First-principles data

## HgZn2Sn in F-43m, at 4 GPa
DFT (PBEsol) results
volume: 19 Å³/atom

## Ta$_5$NbN$_3$ in Cm, #8, biaxially strained by +1% in the (001) plane
MACE-MPA-0 (machine-learned potential) results
volume: 14 Å³/atom